DFT results

A Zn atom (bonded to 5 O; 3.93 Å from the defect) at interstitial H (charge -1; as a hydroxyl; nearest metals In at 2.3 Å, Ga at 2.5 Å, In at 2.5 Å, Ga at 2.8 Å and Zn at 3.0 Å) in non-crystalline InGaZnO4 formed by cooling at 3 kelvin per picosecond was studied in LAK on r2SCAN geometries (remark: such values missed their lab check; a learned potential made the glass; metals trap two of the electrons, and in HSE06 such forms are almost never as stable as charge +1), where its quadrupole coupling C_Q of ⁶⁷Zn equals 24.3 MHz.
Within r2SCAN meta-GGA, a Zn atom (bonded to 5 O; to 4 O without the defect; 2.70 Å from the defect) at interstitial H (charge -1; as a hydroxyl; nearest metals Ga at 2.3 Å, In at 2.4 Å, In at 2.6 Å, Zn at 2.7 Å and In at 2.9 Å) in amorphous indium gallium zinc oxide with an atomic ratio of In:Ga:Zn = 2:1:2 (remark: such values missed their lab check; a learned potential made the glass; metals trap two of the electrons, and in HSE06 such forms are almost never as stable as charge +1; the sign means little, as η is near 1) is found to have a quadrupole coupling C_Q of ⁶⁷Zn of 16.5 MHz and a field-gradient asymmetry η of 0.97.
Within LAK on r2SCAN geometries, a Zn atom (bonded to 4 O at 1.97 to 2.00 Å) in amorphous indium gallium zinc oxide with an atomic ratio of In:Ga:Zn = 5:1:6 (defect-free, quenched sample 3) (remark: such values missed their lab check; a learned potential made the glass) is found to have a quadrupole coupling C_Q of ⁶⁷Zn of 11.3 MHz.
A Zn atom (bonded to 4 O; to 3 O without the defect; 3.88 Å from the defect) at an O vacancy holding one H (charge -1; as H on metal; the missing O was bonded to 2 In and 2 Zn; nearest metals Zn at 1.8 Å, Zn at 1.9 Å, In at 2.1 Å, In at 2.5 Å and Zn at 3.6 Å) in amorphous indium gallium zinc oxide with an atomic ratio of In:Ga:Zn = 4:2:3 was studied in HSE06 on r2SCAN geometries (remark: such values missed their lab check; a learned potential made the glass; it may ionize in a larger cell; metals trap two of the electrons, and in HSE06 such forms are almost never as stable as charge +1), where its quadrupole coupling C_Q of ⁶⁷Zn equals 21.2 MHz.
A Zn atom (bonded to 4 O; 3.85 Å from the defect) at interstitial H (charge -1; as H on metal; nearest metals Zn at 1.7 Å, Zn at 1.9 Å, In at 2.2 Å, Zn at 2.7 Å and Ga at 3.5 Å) in amorphous indium gallium zinc oxide with an atomic ratio of In:Ga:Zn = 1:1:2 was studied in HSE06 on r2SCAN geometries (remark: such values missed their lab check; a learned potential made the glass; usually not the lowest form at this charge; the sign means little, as η is near 1), where its quadrupole coupling C_Q of ⁶⁷Zn equals -30.3 MHz.
Within HSE06 on r2SCAN geometries, a Zn atom (bonded to 4 O at 1.88 to 2.08 Å) in amorphous In-Ga-Zn oxide (In:Ga:Zn = 1:1:4) (defect-free, quenched sample 4) (remark: such values missed their lab check; a learned potential made the glass) is found to have a quadrupole coupling C_Q of ⁶⁷Zn of 32.9 MHz.
Within HSE06 on r2SCAN geometries, a Zn atom (bonded to 4 O; 3.46 Å from the defect) at an O vacancy (charge 0; the missing O was bonded to 1 In, 1 Ga and 2 Zn; nearest metals Ga at 1.6 Å, In at 1.7 Å, Zn at 2.4 Å, Zn at 2.5 Å and Zn at 3.5 Å) in amorphous indium gallium zinc oxide with an atomic ratio of In:Ga:Zn = 4:1:1 (remark: such values missed their lab check; a learned potential made the glass) is found to have a quadrupole coupling C_Q of ⁶⁷Zn of -30.4 MHz.
A Zn atom (bonded to 4 O at 1.88 to 2.06 Å) (the lower in coupling of 2 such) in amorphous indium gallium zinc oxide with an atomic ratio of In:Ga:Zn = 2:1:1 (defect-free, quenched sample 3) was studied in HSE06 on r2SCAN geometries (remark: such values missed their lab check; a learned potential made the glass), where its quadrupole coupling C_Q of ⁶⁷Zn equals 20.7 MHz.
Within HSE06 on r2SCAN geometries, a Zn atom (bonded to 4 O; 3.95 Å from the defect) at an O vacancy holding one H (charge +1; as H on metal; the missing O was bonded to 4 Zn; nearest metals Zn at 2.0 Å, Zn at 2.1 Å, Zn at 2.2 Å, Zn at 2.6 Å and Zn at 3.6 Å) in amorphous In-Zn-O with In:Zn = 1:5 (remark: such values missed their lab check; a learned potential made the glass; includes a lasting rearrangement of the glass) is found to have a quadrupole coupling C_Q of ⁶⁷Zn of -22.2 MHz.
Within r2SCAN meta-GGA, a Zn atom (bonded to 4 O at 1.90 to 2.05 Å) in amorphous indium gallium zinc oxide with an atomic ratio of In:Ga:Zn = 2:2:1 (defect-free, quenched sample 8) (remark: such values missed their lab check; a learned potential made the glass) is found to have a quadrupole coupling C_Q of ⁶⁷Zn of 24.7 MHz and a field-gradient asymmetry η of 0.06.
A Zn atom (bonded to 5 O at 2.03 to 2.26 Å) in amorphous Ga-Zn-O with Ga:Zn = 2:1 (defect-free, quenched sample 2) was studied in r2SCAN meta-GGA (remark: such values missed their lab check; a learned potential made the glass), where its quadrupole coupling C_Q of ⁶⁷Zn equals 14.0 MHz and its field-gradient asymmetry η equals 0.36.
Within HSE06 on r2SCAN geometries, a Zn atom (bonded to 5 O; 3.56 Å from the defect) at an O vacancy (charge 0; the missing O was bonded to 2 In, 1 Ga and 1 Zn; nearest metals Ga at 1.5 Å, In at 1.9 Å, Zn at 2.0 Å, In at 2.6 Å and Ga at 3.0 Å) in amorphous indium gallium zinc oxide with an atomic ratio of In:Ga:Zn = 3:1:2 (remark: such values missed their lab check; a learned potential made the glass; the sign means little, as η is near 1) is found to have a quadrupole coupling C_Q of ⁶⁷Zn of 13.0 MHz.